Simulation summary

* alpha-Ga: GGA-PBEsol D(E) averaged from about 0.2 eV below to about 0.2 eV above EF 0.219 states/eV per atom, average Fermi velocity 7.952 10⁵ m/s
* ordered Cs0.25K0.75I0.25Br0.75 (Pm-3m): HSE theoretical largest energy gap near the Fermi level 5.260 eV, theoretical energy separation between the highest filled and lowest empty states 5.260 eV
* intermetallic Pt3Ni4 (C2/m): GGA-PBE formation energy per atom -0.03 eV per atom
* Sn9Se16Cl2 (C2/m), near pair: PBE+D3 (remark: doubtful: it includes the strain energy of another functional's geometry) energy change ΔE on forming the pair from isolated defects 0.048 eV
* PdTeSe (P3m1), phosphorus incorporated on the selenium sublattice, doped with 25% phosphorus: WC D(E) averaged from about 0.4 eV below to about 0.4 eV above EF 0.393 states/eV per atom
* Al2B3P5 (Cm), (010) surface, 5.1 Å film: HSE06@PBE IP 5.47 eV
* ordered Hf0.5Zr0.5N (C2/m), carbon incorporated on the nitrogen sublattice (next to 3 Hf and 3 Zr), doped with 25% carbon: r²SCAN D(E) averaged from about 0.4 eV below to about 0.4 eV above EF 0.269 states/eV per atom
* lanthanum titanium bismuth oxide La2TiBiO6 (R3), neutral hydrogen interstitial defect, calculated in a cell of 30 atoms: GGA-PBE maximum host-atom displacement 0.518 angstrom
* intermetallic Li2Sn5 (P4/mbm), (100)-oriented surface, 10.2 Å slab: GGA-PBEsol WF 3.91 eV
* Sb2SeTe2 (R3m), neutral Te vacancy (3-fold site), 35-atom cell: PBE+D3(BJ) average outward breathing displacement of the defect's nearest neighbours -0.135 angstrom, maximum host-atom displacement 0.175 angstrom
* TaNbC (P3m1), neutral C vacancy, 27-atom cell: r²SCAN average outward breathing displacement of the defect's nearest neighbours 0.046 angstrom, maximum host-atom displacement 0.049 angstrom
* ordered Ge0.4Si0.6C (P3m1), neutral antisite carbon on the germanium sublattice (site 1 of 2), 40-atom cell, chemical potentials of the pure elements: PBE+D3 (remark: doubtful: it includes the strain energy of another functional's geometry) E_form 2.11 eV
* Ag, slab model of the (0001) surface, ~7 Å thick: GGA-PBEsol D(E) averaged from about 0.2 eV below to about 0.2 eV above EF 0.306 states/eV per atom
* alpha-NaH2N: r²SCAN theoretical band gap Eg 2.40 eV
* ordered TiSi0.5Ge0.5 (P2_1/m): DFT-LDA D(E) averaged from about 0.4 eV below to about 0.4 eV above EF 0.453 states/eV per atom
* calcium germanide CaGe (Cmcm), (001)-oriented surface, 15.7 Å slab: SevenNet-0 (machine-learned potential) surface formation energy 0.68 J m-2
* ordered Hf0.5Ti0.5O2 (Pmn2_1), antimony incorporated on the titanium sublattice, 1 in every 4 substituted: r²SCAN total spin magnetic moment of the cell 1 μB, largest atomic spin magnetic moment 0.245 μB
* ordered Hf0.5Zr0.5C (R-3m): GGA-PBE D(E) averaged from about 0.4 eV below to about 0.4 eV above EF 0.152 states/eV per atom
* B20 CoSi (P213), (001) surface, 17.7 Å film: GGA-PBE mean nearest-neighbor separation 2.321 angstrom, slab thickness d between the centres of the outermost atoms 16.27 angstrom, smallest interatomic separation 2.295 angstrom
* hafnium titanium niobium nitride HfTi2Nb3N6 (Pmm2): PET-OMAD-S (machine-learned potential) formation energy per atom -1.58 eV per atom
* ruthenium nickel germanide RuNiGe4 (R-3m), (11-20)-oriented surface, 4.1 Å slab: r²SCAN D(E) averaged from about 0.2 eV below to about 0.2 eV above EF 0.427 states/eV per atom
* intermetallic Mn2Pt3Ni3 (P4mm), neutral antisite nickel on the manganese sublattice (next to 8 Ni and 4 Pt), 32-atom cell, chemical potentials of the pure elements: MACE-MPA-0 (machine-learned potential) E_form 0.92 eV
* FeOCl (Pmmn): r²SCAN (remark: not the ground state) net magnetization 1.67 μB/atom
* PtNiGe2, (010) film, about 11 Å thick (on the ordered crystal's own axes), with Si for the outermost Ge: GGA-PBEsol D(E) averaged from about 0.2 eV below to about 0.2 eV above EF 0.406 states/eV per atom